Simulation summary

interstitial H atom near the interface of a SiO2 layer on Si(111), 0.8 Å into the Si from interface 1, bonded to 2 Si at charge +1, bonded to 1 Si at charge -1 | r2SCAN meta-GGA (remark: one site in one model; its depth differs with its charge; the same calculation in HSE06 missed its lab check) | (+1/-1) charge transition level above the Si VBM: 0.69 eV
an O vacancy near the interface of HfSiO4 on Si(001), 4.0 Å into the amorphous HfSiO4 from interface 1, the upper (001) face of Si against HfSiO4, at a site bonded to 2 Hf + 1 Si | HSE06 hybrid DFT (remark: one site in one model; includes a wider rearrangement of the stack; a nearby site is lower; a lower state of another sort isn't counted; the defect moves or rebonds away from this site; not converged with the cell's size; a lower structure may be missing; this method missed its lab check) | (+2/+1) charge transition level above the Si VBM: 0.60 eV | CTL (+2/+1) depth below the Si CBM: 0.52 eV | (+2/+1) charge transition level above the a-HfSiO4 VBM: 3.46 eV | E_CBM(a-HfSiO4) − ε(+2/+1): 2.44 eV
Pt on Si's site with added H near the interface of Si4O5N2 on Si(001), 3.4 Å into the Si from interface 1 | TASK (remark: one site in one model; not checked against measurements) | (+1/0) charge transition level above the Si VBM: 0.04 eV | (0/-1) charge transition level above the Si VBM: 0.41 eV
interstitial O near the interfaces of the Hf0.5Zr0.5O2/SiO2/Si(001) structure, 0.1 Å into the amorphous Hf0.5Zr0.5O2 from interface 2, the first interface of SiO2 with Hf0.5Zr0.5O2, bonded to 1 Si + 2 Zr at charge 0, bonded to 1 Si + 2 Zr at charge -2 | TASK (remark: one site in one model; one charge is only metastable; the defect moves or rebonds away from this site; its depth differs with its charge; the same calculation in HSE06 missed its lab check) | (0/-2) charge transition level above the Si VBM: -2.24 eV